First-principles data

compound; space group; system; method; remark; energy of substitution [eV]
As₂Cr₃Fe₃Ge; P31m; Au on the Fe site (Au_{Fe}), 1-in-9 replacement; PET-OMat-S (machine-learned potential); -; 1.24
GaPd₅Y; P4/mmm; Sn on the Ga site (Sn_{Ga}), 1-in-4 replacement; BLYP; doubtful: it includes the strain energy of another functional's geometry; 0.22